Computed values

Within r2SCAN, the indium-nitrogen pair (In_{Sn}–N_{O}) in rutile tin dioxide (minimum-energy configuration at every charge state) (remark: the pair may not be bound; the supercell may bias an open shell's anisotropy; not checked against measurements) is found to have a lowest principal value of the force dipole tensor at defect charge q = -1, Fermi level at the top of the valence band (positive when it dilates the crystal) of 6.8 eV, an intermediate principal value of the force dipole tensor (elastic dipole, positive for dilation of the crystal) in the -1 charge state, E_F at the valence band top of 10.9 eV and a largest elastic dipole eigenvalue at charge -1, Fermi energy at the valence-band maximum (positive if the lattice expands) of 12.6 eV.

Within optB88-vdW//rev-vdW-DF2, SiHCl3* → SiCl3* + H* on Cl-precovered, Si-terminated tetragonal WSi2(112) (8.0 Cl/nm²) (cell cross-section 1.24 nm^2) (remark: the same calculation in rev-vdW-DF2 missed its lab check on clean surfaces' barriers; the surface itself rearranges; counts from the reactant's rearranged layer; the top may be too high, as its layer is in a higher form than the reactant's; may include a further rebuilding of the surface) is found to have a transition-state energy referenced to the vapour-phase reactant of 2.68 eV.

Within TASK on r2SCAN geometries, In-doped ZnTe (F-43m, 2.8×10²⁰ cm⁻³, 1.56% of Zn sites substituted) (periodically arranged neutral impurities, cell dimensions from r2SCAN+rVV10 for the undoped crystal, no spin-orbit interaction) (remark: not checked against measurements) is found to have a CB velocity ratio (doped/undoped, corrected for zone folding, at the E_F expected for 1 e⁻ per dopant) of 0.99, an unfolded conduction-band spectral weight at the Fermi level expected for one electron per dopant of 92 %, an In-projected weight of the conduction band at the E_F expected for one electron per dopant of 0.3 % and a contribution of the replaced host atom to the conduction band before doping, at the Fermi level for one electron per dopant of 0.8 %.

The band of the O-H stretch of weakly hydrogen-bonded OH bonded to Si (the higher in wavenumber of 2 such; 3 modes per cell) at the reacting site after the step O-SiMe3* + [AlMe2(OiPr)]2 → O-Al2Me3(OiPr)2* + SiMe4 (earlier: SiMe3(NMe2) binds at O-H and loses NMe2 as HNMe2) on α-cristobalite SiO2(101) with a single-silanol density of 4.9 nm⁻² (supercell cross-section 1.6 nm²) was studied in rev-vdW-DF2 (remark: the product may have lower forms), where its average length of the bonds undergoing the stretching vibration equals 0.976 angstrom.

The silicon-silicon pair (Si_{Hf}–Si_{Hf}) in HfSiO4 (hafnium silicate) (I4_1/amd) (charge +1, spin 1/2, about C1 symmetry, nucleus: O with 1 Si at 1.70 Å and 1 Hf at 2.35 Å, with the most spin) was studied in r2SCAN on HSE06 geometries, where its eQV_zz/h at the ¹⁷O nucleus equals -13.0 MHz and its integrated spin magnetization in the atom's Voronoi volume equals 0.792 electrons.

A free-standing (10-10) slab, 0.83 nm thick, of IrAl3 (P6_3/mmc) (thickness 7 atomic layers, two Al-terminated surfaces, T = 300 K, I ∥ [1-210]) was studied in PBEsol + non-self-consistent spin-orbit coupling on rescaled r2SCAN geometries (remark: not checked against measurements), where its ballistic conductance per unit width equals 3.67 G₀/nm, its ballistic Landauer conductance per cross-sectional area G/A equals 0.342 ×10¹⁵ S/m², its ratio of ballistic conductance per cross-sectional area to that of the bulk equals 1.28 and its relative conductivity σ/σ_bulk (constant-τ approximation, same τ for both) equals 1.46.

Within HSE06//r2SCAN+rVV10, the clean GaN(10-10) surface after uptake of 18.3 H atoms/nm² (0.99 nm^2 surface supercell) (remark: a rebuilt layer, which a real surface needn't reach) is found to have a vacuum level shift relative to the unmodified surface, referenced to the electrostatic potential deep in the slab of 0.74 eV.

Within r2SCAN, a Ga atom (bonded to 4 O; 3.95 Å from the defect) at interstitial H (charge -1; as a hydroxyl; nearest metals Ga at 2.2 Å, Zn at 2.5 Å, Ga at 2.5 Å, Ga at 2.7 Å and Ga at 3.1 Å) in a-Ga-Zn-O (cation ratio Ga:Zn = 5:1) (remark: such values missed their lab check; a learned potential made the glass; metals trap two of the electrons; includes a lasting rearrangement of the glass) is found to have a quadrupole interaction constant C_Q of the ⁷¹Ga nucleus of -20.7 MHz and a η_Q of 0.83.